First-principles data

| crystal | symmetry | method | DMC correction to E_coh [eV atom⁻¹] |
|---|---|---|---|
| rock-salt strontium monoxide | Fm3̄m, no. 225 | diffusion Monte Carlo on cohesion (with LDA's fixed nodes, against r²SCAN) | -0.13 |
| Be₄As₂S | P4̄m2, no. 115 | diffusion Monte Carlo on cohesion (with LDA's fixed nodes, against r²SCAN+rVV10) | -0.38 |
| cesium strontium iodide | Cmcm, no. 63 | diffusion Monte Carlo on cohesion (with LDA's fixed nodes, against r²SCAN) | 0.18 |
| ScAlO3 perovskite | Pnma | diffusion Monte Carlo on cohesion (with LDA's fixed nodes, against r²SCAN) | 0.02 |
| Ba₂AsN₃ | Cmcm, no. 63 | diffusion Monte Carlo on cohesion (with LDA's fixed nodes, against r²SCAN) | -0.06 |
| BeTe | F-43m | diffusion Monte Carlo on cohesion (with LDA's fixed nodes, against r²SCAN+rVV10) | -0.23 |
| Cs2KLi2I5 | C2/m | diffusion Monte Carlo on cohesion (with LDA's fixed nodes, against r²SCAN) | 0.17 |
| LiBe2BO4 | Pmn21 | diffusion Monte Carlo on cohesion (with LDA's fixed nodes, against r²SCAN) | -0.07 |
| Be₈SiC₅ | P4̄m2, no. 115 | diffusion Monte Carlo on cohesion (with LDA's fixed nodes, against r²SCAN) | -0.25 |
| calcium ferrite-type CaAl₂O₄ | - | diffusion Monte Carlo on cohesion (with LDA's fixed nodes, against r²SCAN) | -0.04 |
| silicon diphosphate | R3̄, no. 148 | diffusion Monte Carlo on cohesion (with LDA's fixed nodes, against r²SCAN) | 0.00 |
| rock-salt calcia | Fm3̄m, no. 225 | diffusion Monte Carlo on cohesion (with LDA's fixed nodes, against r²SCAN) | -0.19 |